Formula & Theory & Specific resistance [fΩ m²] \\
\hline
Ru (11-23) GB + S interstitial (site #2) & LDA (CP2K, on a learned potential's structure) & 0.7387 \\
a Σ13(510) grain boundary in Cu with C in hole 2 & LDA (SIESTA, unrelaxed, minimal basis) & 0.4126 \\